Calculations on a 2D sheet of Bi$_2$Te$_2$S (parallel bilayer, Te-on-S stacking) with HSE06@PBE yield a calculated E$_g$ of 1.0 eV.

Calculations on CoCuAl2 (P4/mmm) with GGA-PBE yield a net spin moment of 0.1 μB per atom.

With DFT-LDA, we obtain for SiGeN$_2$O (Cm, #8) (2:2 superlattice) (remark: doubtful) a harmonic average of the effective mass of holes over crystal directions of 2.691 m₀.

Calculations on TaNbO4F2 (P4/mmm) (1 + 1 superlattice) with GGA-PBEsol (remark: doubtful) yield an electron effective mass of 0.51 m₀.

Calculations on Ta2MoWCN (Pm) (1 + 1 superlattice) with PET-MAD-S 1.6 (machine-learned potential) yield a formation energy per atom of -0.5 eV per atom.

Calculations on MnFeW2Si4 (Pmc21) (2 + 2 superlattice) with MACE-MPA-0 (machine-learned potential) yield a volume of 13 Å^3/atom.

With GGA-PBEsol, we obtain for ZrWC (P3m1, #156) a calculated E$_g$ of 0.0 eV.

With SevenNet-l3i5 (machine-learned potential), we obtain for BaAsP (P6/mmm, #191) (2:2 superlattice) a formation energy per atom of -0.6 eV per atom.